Formula, Space group, System, measured, Method, Remark, Result
Sn4S6SeTe, R3m, -, -, HSE06, -, calculated band gap Eg 1.0 eV
MnAl, Pm-3m, +1% biaxial strain in the (111) plane, "unstrained MnAl (τ, P4/mmm): ordered moment 1.94 μB (for Mn)", LDA, -, density of states within about 0.2 eV of the Fermi energy 1.094 states/eV per atom; mean magnitude of the group velocity on the Fermi surface 2.628 10⁵ m/s; spin polarization near EF -82.63 %; maximum local spin moment 1.774 Bohr magnetons; energy difference ΔE with respect to the unstrained lattice 2.852 meV atom⁻¹; average of the two in-plane principal stresses (tension taken as positive) 3.737 GPa
K2AlH5, P4/mmm, -, -, PBEsol, without LO-TO splitting, ω_max(Γ) 1498 cm⁻¹
VInF3, Pm-3m, -, -, r²SCAN, -, maximum local spin moment 2.413 Bohr magnetons
In2BAlAs4, R3m, -, -, HSE06, -, calculated band gap Eg 0.0 eV
Sb2SnSe5, P1, -2.4% biaxial strain in the (001) plane, -, r2SCAN+D3(BJ), -, lowest zone-centre optic mode frequency (negative when imaginary) 38.06 cm⁻¹
NiAl, Pmmn, -, NiAl (Pm-3m): formation enthalpy -0.6136 eV/atom, MS-PBEl, doubtful: it includes the strain energy of another functional's geometry, ΔEf -0.6 eV/atom
Ti2VSi3, Amm2, -, -, HISS, -, atomic volume 14 Å3/atom
Mg2ZrIn, P4/mmm, -, -, PBEsol, -, atomic volume 21 Å3/atom
BaSr4N2Se2, C2/m, -, -, PBEsol, -, polycrystalline transverse sound velocity 2.099 km/s; ΘD (elastic) 234.4 K
MgNiCuSn, F-43m, -, -, r²SCAN, -, unit-cell edge length a 6.207 angstrom; volumetric mass density 7.367 g/cm3; mean nearest-neighbour (NN) spacing 2.688 angstrom
KAuS, Cmcm, -, -, r²SCAN, -, K0 19 GPa